crystal & case & method & remark & ΔE$_B$(O 1s, initial state) with respect to the pristine-film O average [eV] & change in the atom's initial-state O 1s binding energy on introducing the defect [eV] \\
\hline
a-InGaZnO$_4$ obtained at a quenching rate of 3 K ps⁻¹ & O atom (bonded to 1 In, 1 Ga and 2 Zn; 2.57 Å from the defect) at interstitial H (charge +1; as a hydroxyl; nearest metals In at 2.3 Å, Zn at 2.4 Å, Zn at 2.4 Å, Ga at 2.7 Å and In at 2.8 Å) & r²SCAN & not checked against measurements; a learned potential made the glass; includes a lasting rearrangement of the glass; without the cell's charged background, about 0.2 eV higher per unit of positive charge; with the core hole its sign may differ & 0.20 & -0.05 \\